Computed values

PdCuGaO4 (space group Imma), neutral Cu-on-Pd antisite, 28-atom cell, from the pure elements by r2SCAN+D3(BJ)-ATM (remark: doubtful: it includes the strain energy of another functional's geometry) → formation enthalpy -0.34 eV
As1 Ga8 P7 (space group Cm), neutral Va(Ga) (site 3 of 8), vs. pure elements, 32 atoms/cell by HSE06 (remark: doubtful: it includes the strain energy of another functional's geometry) → formation enthalpy 5.39 eV